{"compound": "Ti5MoC6", "space_group": "C2/m", "method": "r²SCAN", "incompressibility [GPa]": 281}
{"compound": "CrVF8", "space_group": "P-1", "method": "r2SCAN+U+rVV10", "formation energy per atom [eV per atom]": -2.88}